Computed values

Crystal  Space group  Case  Theory  Result
vanadium tin niobium sulfide (VSn2NbS8)  P2/m, #10  Te_S (site 2 of 4), 1-in-16 replacement  DFT-r2SCAN  density of states within about 0.4 eV of the Fermi level 0.190 states/eV per atom; spin polarisation near the Fermi level 70.44 %; net spin moment of the cell 3.973 μB; largest spin moment on one atom 1.657 μB
zirconium titanium oxide (Zr3TiO8)  Cmmm, #65  (1 0 0)-oriented surface, 10.1 Å thin film  r2SCAN+D3(BJ)-ATM  theoretical smallest direct gap 2.790 eV